Simulation summary

At the OFR2 level, HfTi5Co4Li6 (Amm2) (remark: doubtful: it includes the strain energy of another functional's geometry) shows an energy of mixing from Hf3Co2Li3 and Ti3Co2Li3 in the P-62m structure of 7.416 meV/atom.

At the OFR2 level, orthorhombic Hf₅TiCo₄Li₆ (Amm2) (remark: doubtful: it includes the strain energy of another functional's geometry) shows an energy of mixing from Hf3Co2Li3 and Ti3Co2Li3 in the P-62m structure of 6.614 meV/atom.